DFT results

[a mean-field microkinetic model on rev-vdW-DF2 (worse than guessing on published processes)] ABC-type thermal ALD of Ru on Ru(0001) (A = RuCl4, B = CH3CH2I, C = H2), doses: 10 Pa for 2 s then 100 Pa for 10 s then 100 Pa for 10 s, with 5 s purges (remark: this model missed its lab check; by-products leave only because the model's crowding weakens their binding; unlimited, CVD-like growth from an endless supply of gas): net Ru growth per cycle (300 °C) = 2.4 atoms/nm²